| compound | system | method | remark | result |
|---|---|---|---|---|
| hexafluoroacetylacetone (enol) adsorbed on bare CoSi2(111), ending in a Si-Co-Si trilayer | associative (non-dissociative) adsorption at 0.91 nm⁻² | vdW-DF2 | - | shortest O_ads–Si_surf bond distance 1.75 Å |
| atomic O adsorbed on amorphous SiO2 with 4.1 Si-CH3 per nm² | adsorbate density 0.69 nm^-2 | r²SCAN+rVV10 | one small patch, and a learned potential made the glass; at best metastable, as a reacted form is lower in r2SCAN+rVV10; a bond of the surface opens | shortest O_ads–Si_surf bond distance 1.69 Å; min d(O–O) (adsorbate–substrate) 1.47 Å |
| dmap adsorbed on Ni/Si-terminated NiSi(010) (axes b < a < c) | dmap: 1-dimethylamino-2-propoxide | rev-vdW-DF2 | - | smallest bond length between O of the adsorbate and Si of the surface 1.69 Å; smallest bond length between N of the adsorbate and Si of the surface 2.14 Å; intramolecular C–C bond length of the adsorbed species 1.53 Å; C-O bond length of the adsorbed species 1.43 Å; longest C-N bond length in the adsorbate 1.50 Å |
| CH3O adspecies on the Si-terminated (011) surface of IrSi (cell axes b < a < c) | - | rev-vdW-DF2 | - | smallest bond length between O of the adsorbate and Si of the surface 1.65 Å; C-H bond length of the adsorbed species 1.10 Å; C-O bond length of the adsorbed species 1.43 Å |
| OH adsorbed on Si-terminated ZrSi2(021) (axes c < a < b) | - | rev-vdW-DF2 | - | smallest bond length between O of the adsorbate and Si of the surface 1.77 Å; smallest bond length between O of the adsorbate and Zr of the surface 2.31 Å; O-H bond length of the adsorbed species 0.98 Å |
| Si-terminated hexagonal MoSi2(10-11) with adsorbed SiCl2OH | - | rev-vdW-DF2 | - | smallest bond length between O of the adsorbate and Si of the surface 1.87 Å; smallest bond length between Si of the adsorbate and Mo of the surface 2.48 Å; nearest-neighbor distance from adsorbate Si to surface Si 2.76 Å; O-H bond length of the adsorbed species 0.98 Å; O-Si bond length of the adsorbed species 1.85 Å; longest Si-Cl bond length in the adsorbate 2.12 Å |